Computed values

Compound	Symmetry	Case	Method	Result
lanthanum magnesium antimonide (LaMg₃Sb₃)	R3̄	start: HSE06	G0W0 from HSE06	smallest direct quasiparticle gap from G0W0 on top of HSE06 1.89 eV; E_g^dir − E_g (HSE06+G0W0) 0.63 eV
silver bismuth disulfide	Fd3̄m	temperature: 300	PET-OMAD, anharmonic (SCPH), static frequency at 300 K (on a structure that the potential relaxed and DFT didn't)	static SCPH frequency of the lowest zone-center optical mode at 300 K using an MLIP 35 cm⁻¹
potassium thallium iodide (KTlI₂)	Cmm2	-	DFT-r2SCAN	density 3.92 g/cm^3; cohesive energy E_c 2.55 eV per atom
uranium tungsten boride (UWB₄)	Pbam	-	DFT-r2SCAN	density 12.15 g/cm^3; ΔE vs. competing phases -14 meV/atom; cohesive energy E_c 6.91 eV per atom; electronic DOS g(E_F) 0.36 per eV per atom